Calculated properties

Al<sub>5</sub>Ag<sub>3</sub> in Cm by PET-MAD-S 1.6 (machine-learned potential) -> compression modulus 90 GPa
ScAsS in P4/nmm by PBEsol -> compression modulus 103 GPa